First-principles data

When KCo2In9 [P6/mmm] is calculated with r²SCAN, the log moment slope with log volume is 9.48 and the hydrostatic bulk modulus is 52.3 GPa.
We ran r²SCAN on Ag5ZnIn [P4/mmm] and found that its absorption of a small sphere in water (400 to 700 nm) is 27 μm²/μm³ and its absorption of a small sphere in water (700 to 1350 nm) is 0.86 μm²/μm³.
We ran r²SCAN on La4CO3 [Cmmm, No. 65] and found that its formation energy is -2.40 eV per atom.
When SrBiAuSe3 [P21/m, No. 11] is calculated with r2SCAN+rVV10, the shear modulus is 21.2 GPa, the Young's modulus is 55.5 GPa, the Poisson ratio is 0.31, the density is 7.79 g/cm³, the hydrostatic bulk modulus is 47.5 GPa and the universal anisotropy index is 3.0.